Ag3TeSe4 (space group Imma); PET-OMAD-S (machine-learned potential); max. Γ phonon freq. (computed cell): 186.3 cm⁻¹; energy measured from that of the C2/m ordering with an unlike-pair fraction of 42%: 14.27 meV atom⁻¹
As2S2Se (space group Pnnm); PET-OMAD-S+D3(BJ) (machine-learned potential) (remark: doubtful); max. Γ phonon freq. (computed cell): 271.5 cm⁻¹
CrCu2 (space group I4/mmm); HSE06; max. Γ phonon freq. (computed cell): 235.1 cm⁻¹; largest local spin magnetic moment μ_spin: 3.840 Bohr magnetons
Cs2NiBr5 (space group P4/mmm); HISS; max. Γ phonon freq. (computed cell): 278.9 cm⁻¹; largest local spin magnetic moment μ_spin: 1.272 Bohr magnetons
CeFe2Mg3 (space group P6/mmm); PET-OMat-S (machine-learned potential); max. Γ phonon freq. (computed cell): 424.6 cm⁻¹
Os5Sn2Si (space group I4/mmm); PBEsol; max. Γ phonon freq. (computed cell): 302.3 cm⁻¹
NaBaAgHfS4 (space group P-421m); MACE-MPA-0 (machine-learned potential); max. Γ phonon freq. (computed cell): 363.5 cm⁻¹; energy relative to the I-4 ordering: 2.305 meV atom⁻¹
Cs2Cu2ZrTe4 (space group C2); PET-OMAD-S (machine-learned potential); max. Γ phonon freq. (computed cell): 245.4 cm⁻¹; energy measured from that of the C222 ordering with an unlike-pair fraction of 100%: 108.8 meV atom⁻¹
Li2HgSnS2Te2 (space group Ama2); PET-OMAD-S+D3(BJ) (machine-learned potential); max. Γ phonon freq. (computed cell): 411.9 cm⁻¹; energy relative to the Fmm2 ordering: 76.78 meV atom⁻¹
BaMoWO6 (space group P-31c); SevenNet-l3i5 (machine-learned potential); max. Γ phonon freq. (computed cell): 786.3 cm⁻¹; energy relative to the P312 ordering: -1.075 meV atom⁻¹
BeAg2GeSe4 (space group Ama2); MACE-MPA-0 (machine-learned potential); max. Γ phonon freq. (computed cell): 538.0 cm⁻¹; energy relative to the I-4 ordering: 95.63 meV atom⁻¹
vanadium dioxide (VO2) (space group I41/a), lattice fixed to that of NbO2; MACE-MPA-0 (machine-learned potential); max. Γ phonon freq. (computed cell): 688.4 cm⁻¹
AuCu3-type YTl3 (space group Pm-3m), on the lattice of UTl3; MACE-MPA-0 (machine-learned potential); max. Γ phonon freq. (computed cell): 112.8 cm⁻¹
CdSnBr6 (space group P-3); MACE-MPA-0 (machine-learned potential); max. Γ phonon freq. (computed cell): 209.7 cm⁻¹; energy relative to the R-3 ordering: -38.41 meV atom⁻¹
NiAs-type vanadium monosulfide (space group P63/mmc); SevenNet-0 (machine-learned potential); max. Γ phonon freq. (computed cell): 373.1 cm⁻¹
LiTaO2 (space group P3m1), P3m1 ordering, 38% unlike pairs; MACE-MPA-0 (machine-learned potential); max. Γ phonon freq. (computed cell): 633.0 cm⁻¹; energy relative to the P63/mmc ordering: 184.6 meV atom⁻¹
AgCuHgGeTe4 (space group C2), C2 order; PET-OMat-S (machine-learned potential); max. Γ phonon freq. (computed cell): 196.8 cm⁻¹; energy relative to the I-4 ordering: 53.26 meV atom⁻¹
Ru3GaGe2 (space group P63/mmc); PET-OMAD-S (machine-learned potential); max. Γ phonon freq. (computed cell): 338.4 cm⁻¹; energy measured from that of the P6/mmm ordering with an unlike-pair fraction of 60%: 72.31 meV atom⁻¹
YRh2Si2 (space group I4/mmm); PET-OMat-S (machine-learned potential); max. Γ phonon freq. (computed cell): 433.5 cm⁻¹
phosphorus (P) (space group Pa-3); rev-vdW-DF2; max. Γ phonon freq. (computed cell): 741.1 cm⁻¹
Na4C4P3N (space group Pmm2); MACE-MPA-0 (machine-learned potential) (remark: doubtful: it relaxed to a cell whose proportions differ from the given one's by over 8%); max. Γ phonon freq. (computed cell): 2099 cm⁻¹; energy relative to the Fmm2 ordering: -50.90 meV atom⁻¹
TiW2CrN4 (space group P3m1), P3m1 ordering, 14% unlike pairs; PET-OMat-S (machine-learned potential); max. Γ phonon freq. (computed cell): 609.6 cm⁻¹; energy measured from that of the P3m1 ordering with an unlike-pair fraction of 9%: -27.64 meV atom⁻¹
BaPbHfNbO6 (space group P4/nmm); MACE-MPA-0 (machine-learned potential); max. Γ phonon freq. (computed cell): 679.4 cm⁻¹; energy relative to the F-43m ordering: -1.435 meV atom⁻¹
Ni2AuIn (space group Pm-3m); PET-OMat-S (machine-learned potential); max. Γ phonon freq. (computed cell): 210.0 cm⁻¹; energy relative to the Fm-3m ordering: 42.95 meV atom⁻¹
manganese monoxide (MnO) (space group R-3m), -1.2% equibiaxial strain in (0001); PBEsol; max. Γ phonon freq. (computed cell): 437.2 cm⁻¹; largest local spin magnetic moment μ_spin: 3.968 Bohr magnetons; strain-induced change in total energy: 2.601 meV atom⁻¹; vs measured: unstrained MnO (NaCl type, rhombohedrally distorted, R-3m): ordered moment 4.7 μB (for Mn)
Tl2CdPbS4 (space group P4/nbm); SevenNet-0 (machine-learned potential); max. Γ phonon freq. (computed cell): 281.3 cm⁻¹; energy relative to the I-42m ordering: 0.602 meV atom⁻¹
KMoOsO6 (space group P-31m); CHGNet 0.3.0 (machine-learned potential); max. Γ phonon freq. (computed cell): 621.1 cm⁻¹; energy relative to the P312 ordering: -3.464 meV atom⁻¹
CmS2 (space group P21/m), uniaxial [001] strain of +1.6%, laterally clamped; PBEsol; max. Γ phonon freq. (computed cell): 301.5 cm⁻¹; largest local spin magnetic moment μ_spin: 6.555 Bohr magnetons; strain-induced change in total energy: 2.381 meV atom⁻¹; longitudinal stress in uniaxial tension (+) or compression (−): 2.451 GPa
Sr2ZrPbO6 (space group Pmna); MACE-MPA-0+D3(BJ) (machine-learned potential); max. Γ phonon freq. (computed cell): 723.1 cm⁻¹; energy relative to the C2/m ordering: 1.715 meV atom⁻¹
CoAl6Ge2 (space group P-62c); MACE-MPA-0 (machine-learned potential); max. Γ phonon freq. (computed cell): 336.2 cm⁻¹
CeFe2Zn3 (space group P6/mmm); PET-OMat-S (machine-learned potential); max. Γ phonon freq. (computed cell): 294.0 cm⁻¹
YbPt5 (space group Cm); PET-OMat-S (machine-learned potential); max. Γ phonon freq. (computed cell): 247.2 cm⁻¹